Simulation summary

r2SCAN on HSE06 geometries predicts that an In vacancy defect in cubic In2O3 (charge +2, spin 3/2, on the In site with 6 O at a mean 2.19 Å, about C2 symmetry, nucleus: In with 6 O at 2.10 to 2.27 Å, 2.27 Å from the atom with the most spin, mean of 2 alike) (remark: a lower, rearranged state exists; the state is in doubt; the ground state is unsure) has an indium-115 quadrupole coupling constant eQV_zz/h of 122 MHz and a site spin magnetisation (Voronoi-cell integration) of -0.005 electrons.